Simulation summary

InGaZnO4 in the amorphous phase, Ga atom (bonded to 5 O; 3.88 Å from the defect) at an O vacancy (charge 0; the missing O was bonded to 3 In and 1 Zn; nearest metals In at 1.3 Å, In at 2.1 Å, Zn at 2.2 Å, In at 2.9 Å and Ga at 3.0 Å) / DFT (r2SCAN) (remark: such values missed their lab check; a learned potential made the glass) / nuclear quadrupole coupling constant C_Q of ⁷¹Ga -22.8 MHz / quadrupole asymmetry parameter η 0.55
amorphous indium gallium zinc oxide with an atomic ratio of In:Ga:Zn = 2:1:2, Ga atom (bonded to 4 O; 2.49 Å from the defect) at interstitial H (charge -1; as a hydroxyl; nearest metals Zn at 2.4 Å, Ga at 2.5 Å, Ga at 2.6 Å, In at 2.8 Å and Ga at 2.8 Å) / DFT (r2SCAN) (remark: such values missed their lab check; a learned potential made the glass; the structure isn't a minimum in HSE06; it may ionize in a larger cell; metals trap two of the electrons, and in HSE06 such forms are almost never as stable as charge +1; includes a lasting rearrangement of the glass) / nuclear quadrupole coupling constant C_Q of ⁷¹Ga -12.5 MHz / quadrupole asymmetry parameter η 0.83
amorphous indium gallium zinc oxide with an atomic ratio of In:Ga:Zn = 3:1:2, Ga atom (bonded to 4 O at 1.81 to 1.88 Å) (the lower in coupling of 2 such), quenched structure 4, no defects / HSE06 on r²SCAN geometries (remark: such values missed their lab check; a learned potential made the glass) / nuclear quadrupole coupling constant C_Q of ⁷¹Ga 13.8 MHz
amorphous indium gallium zinc oxide with an atomic ratio of In:Ga:Zn = 2:2:1, Ga atom (bonded to 4 O at 1.82 to 1.87 Å) (the higher in coupling of 2 such), quenched structure 8, no defects / HSE06 on r²SCAN geometries (remark: such values missed their lab check; a learned potential made the glass) / nuclear quadrupole coupling constant C_Q of ⁷¹Ga 20.2 MHz
amorphous indium gallium zinc oxide with an atomic ratio of In:Ga:Zn = 1:3:2, Ga atom (bonded to 4 O; 3.19 Å from the defect) at an O vacancy (charge +2; the missing O was bonded to 1 In and 2 Ga; nearest metals Ga at 2.3 Å, In at 2.3 Å, Ga at 2.8 Å, Ga at 3.2 Å and Ga at 3.2 Å) / LAK on r²SCAN geometries (remark: such values missed their lab check; a learned potential made the glass) / nuclear quadrupole coupling constant C_Q of ⁷¹Ga 17.3 MHz
amorphous indium gallium zinc oxide with an atomic ratio of In:Ga:Zn = 2:3:1, Ga atom (bonded to 4 O at 1.82 to 1.91 Å), quenched structure 2, no defects / DFT (r2SCAN) (remark: such values missed their lab check; a learned potential made the glass) / nuclear quadrupole coupling constant C_Q of ⁷¹Ga -18.6 MHz / quadrupole asymmetry parameter η 0.21
amorphous In-Ga oxide (In:Ga = 1:1), Ga atom (bonded to 5 O at 1.88 to 2.16 Å), defect-free, quenched sample 2 / HSE06 on r²SCAN geometries (remark: such values missed their lab check; a learned potential made the glass) / nuclear quadrupole coupling constant C_Q of ⁷¹Ga -10.2 MHz
amorphous In-Ga oxide (In:Ga = 1:5), Ga atom (bonded to 6 O; 3.44 Å from the defect) at an O vacancy holding two H (charge 0; as two H on metals; the missing O was bonded to 1 In and 3 Ga; nearest metals Ga at 2.1 Å, Ga at 2.1 Å, In at 2.3 Å, Ga at 2.8 Å and In at 3.5 Å) / DFT (r2SCAN) (remark: such values missed their lab check; a learned potential made the glass) / nuclear quadrupole coupling constant C_Q of ⁷¹Ga 12.5 MHz / quadrupole asymmetry parameter η 0.74
Ga2O3 in the amorphous phase, Ga atom (bonded to 6 O at 1.91 to 2.10 Å), quenched structure 1, no defects / HSE06 on r²SCAN geometries (remark: such values missed their lab check; a learned potential made the glass) / nuclear quadrupole coupling constant C_Q of ⁷¹Ga 7.6 MHz
amorphous ternary oxide containing gallium and zinc in a mole ratio of 2 to 1, Ga atom (bonded to 4 O; 3.16 Å from the defect) at an O vacancy holding two H (charge +2; as one H on metal and a hydroxyl; the missing O was bonded to 3 Ga; nearest metals Ga at 1.6 Å, Ga at 2.0 Å, Ga at 2.3 Å, Zn at 3.1 Å and Ga at 3.2 Å) / HSE06 on r²SCAN geometries (remark: such values missed their lab check; a learned potential made the glass) / nuclear quadrupole coupling constant C_Q of ⁷¹Ga 19.0 MHz
amorphous In-Ga-Zn oxide (In:Ga:Zn = 1:3:6), Ga atom (bonded to 4 O; 3.96 Å from the defect) at an O vacancy holding one H (charge -1; as H on metal; the missing O was bonded to 1 Ga and 3 Zn; nearest metals Zn at 1.4 Å, Zn at 1.4 Å, Zn at 1.6 Å, Zn at 3.4 Å and Zn at 3.4 Å) / HSE06 on r²SCAN geometries (remark: such values missed their lab check; a learned potential made the glass; metals trap two of the electrons, and in HSE06 such forms are almost never as stable as charge +1) / nuclear quadrupole coupling constant C_Q of ⁷¹Ga -21.9 MHz
amorphous ternary oxide containing gallium and zinc in a mole ratio of 1 to 1, Ga atom (bonded to 4 O; 2.63 Å from the defect) at interstitial H (charge +1; as a hydroxyl; nearest metals Ga at 2.3 Å, Zn at 2.3 Å, Ga at 2.4 Å, Ga at 2.6 Å and Zn at 2.8 Å) / DFT (r2SCAN) (remark: such values missed their lab check; a learned potential made the glass) / nuclear quadrupole coupling constant C_Q of ⁷¹Ga -16.6 MHz / quadrupole asymmetry parameter η 0.18
amorphous In-Ga oxide (In:Ga = 1:2), Ga atom (bonded to 5 O; to 4 O without the defect; 2.50 Å from the defect) at interstitial H (charge -1; as a hydroxyl; nearest metals Ga at 2.5 Å, In at 2.6 Å, Ga at 2.6 Å, In at 2.8 Å and Ga at 2.9 Å) / HSE06 on r²SCAN geometries (remark: such values missed their lab check; a learned potential made the glass; metals trap two of the electrons, and in HSE06 such forms are almost never as stable as charge +1; includes a lasting rearrangement of the glass) / nuclear quadrupole coupling constant C_Q of ⁷¹Ga -14.2 MHz
amorphous indium gallium zinc oxide with an atomic ratio of In:Ga:Zn = 1:1:4, Ga atom (neighbours O at 1.84, 1.84 and 1.87 Å; H at 1.61 Å; nearest metal Zn at 3.19 Å; 1.61 Å from the defect) at an O vacancy holding two H (charge 0; as two H on metals; the missing O was bonded to 2 Ga and 1 Zn; nearest metals Zn at 1.9 Å, Ga at 1.9 Å, Ga at 2.1 Å, Ga at 3.0 Å and Ga at 3.1 Å) / DFT (r2SCAN) (remark: such values missed their lab check; a learned potential made the glass; includes a lasting rearrangement of the glass) / nuclear quadrupole coupling constant C_Q of ⁷¹Ga -7.7 MHz / quadrupole asymmetry parameter η 0.45
amorphous indium gallium zinc oxide with an atomic ratio of In:Ga:Zn = 1:1:2, Ga atom (bonded to 4 O at 1.83 to 1.88 Å), quenched structure 5, no defects / DFT (r2SCAN) (remark: such values missed their lab check; a learned potential made the glass) / nuclear quadrupole coupling constant C_Q of ⁷¹Ga -9.4 MHz / quadrupole asymmetry parameter η 0.61
amorphous In-Ga-Zn oxide (In:Ga:Zn = 1:2:1), Ga atom (bonded to 4 O at 1.79 to 1.90 Å), defect-free, quenched sample 3 / LAK on r²SCAN geometries (remark: such values missed their lab check; a learned potential made the glass; the sign means little, as η is near 1) / nuclear quadrupole coupling constant C_Q of ⁷¹Ga -29.9 MHz
amorphous indium gallium zinc oxide with an atomic ratio of In:Ga:Zn = 1:4:1, Ga atom (bonded to 4 O at 1.84 to 1.87 Å), quenched structure 1, no defects / r²SCAN with semicore states (remark: such values missed their lab check; a learned potential made the glass) / nuclear quadrupole coupling constant C_Q of ⁷¹Ga 27.2 MHz
amorphous ternary oxide containing indium and gallium in a mole ratio of 3 to 1, Ga atom (neighbours O at 1.80, 1.83, 1.86 and 2.10 Å; nearest metal In at 2.92 Å; 3.09 Å from the defect) at an O vacancy (charge +2; the missing O was bonded to 2 In and 1 Ga; nearest metals In at 2.5 Å, In at 2.6 Å, Ga at 2.9 Å, Ga at 3.1 Å and In at 3.5 Å) / HSE06 on r²SCAN geometries (remark: such values missed their lab check; a learned potential made the glass) / nuclear quadrupole coupling constant C_Q of ⁷¹Ga 31.6 MHz / quadrupole asymmetry parameter η 0.51
amorphous ternary oxide containing gallium and zinc in a mole ratio of 1 to 2, Ga atom (bonded to 4 O; to 5 O without the defect; 2.59 Å from the defect) at interstitial H (charge -1; as a hydroxyl; nearest metals Zn at 2.3 Å, Zn at 2.4 Å, Ga at 2.6 Å, Ga at 2.6 Å and Ga at 2.9 Å) / DFT (r2SCAN) (remark: such values missed their lab check; a learned potential made the glass; metals trap two of the electrons, and in HSE06 such forms are almost never as stable as charge +1) / nuclear quadrupole coupling constant C_Q of ⁷¹Ga -12.8 MHz / quadrupole asymmetry parameter η 0.62
amorphous Ga-Zn oxide (Ga:Zn = 1:5), Ga atom (bonded to 4 O; 2.73 Å from the defect) at interstitial H (charge +1; as a hydroxyl; nearest metals Ga at 2.3 Å, Zn at 2.6 Å, Ga at 2.7 Å, Zn at 2.9 Å and Zn at 3.1 Å) / LAK on r²SCAN geometries (remark: such values missed their lab check; a learned potential made the glass) / nuclear quadrupole coupling constant C_Q of ⁷¹Ga 12.8 MHz
amorphous ternary oxide containing indium and gallium in a mole ratio of 2 to 1, Ga atom (bonded to 4 O at 1.83 to 1.93 Å), quenched structure 2, no defects / r²SCAN with semicore states (remark: such values missed their lab check; a learned potential made the glass; the sign means little, as η is near 1) / nuclear quadrupole coupling constant C_Q of ⁷¹Ga -17.9 MHz